Simulation summary

compound & symmetry & case & method & remark & density of electronic states g(E) within roughly 0.4 eV on either side of the Fermi level [states/eV per atom] \\
\hline
CaYRh4Ge4 & Cmmm & - & HSE & - & 0.310 \\
Cd$_5$Pb$_3$S$_2$Se$_2$Te$_4$ & Fmmm & - & GGA-PBEsol & - & 0.184 \\
TiPtCu4 & F-43m & Pd substituting for Pt, 12.5% Pd & HSE & - & 0.321 \\
Mg$_4$NiZn & Fmmm & Au-on-Zn substitution, 1 of 4 replaced & optB88-vdW & - & 0.413 \\
Hf$_3$GeCN & P$\bar{3}$m1 & O-on-N substitution, doped with 12.5% oxygen & GGA-PBEsol & - & 0.312 \\
CuAu-type NbIr & - & Ca-on-Ir substitution, 1 of 16 replaced & GGA-PBEsol & - & 0.768 \\
Ni$_9$Si$_2$Sb & P4/mmm & Co-on-Ni substitution (site 2 of 4), doped with 5.56% cobalt & r²SCAN+rVV10 & - & 0.628 \\
Mg$_2$PdGa$_8$ & P4/mmm & neutral Ga monovacancy (site 1 of 3), 33-atom simulation cell & HSE & doubtful: a reported test of magnetic order or of stability may not show what is said of it & 0.260 \\